{"formula": "Sr2Co2O5", "sg": "Pm", "xc": "r2SCAN+U", "Sr-4d N(E_F) per eV per Sr atom": 0.003, "Co-3d N(E_F) per eV per Co atom": 0.12, "O-2p N(E_F) per eV per O atom": 0.064}
{"formula": "NiPdPt2", "sg": "P4/mmm", "xc": "r2SCAN with spin–orbit coupling", "magnetocrystalline anisotropy constant [MJ/m³]": 2.76, "magnetocrystalline anisotropy energy [meV per magnetic atom]": 0.98, "magnetocrystalline anisotropy field μ₀H_A [T]": 20, "hardness parameter κ": 5.38, "theoretical maximum energy product [kJ/m³]": 24, "spin part of the magnetisation [T]": 0.35}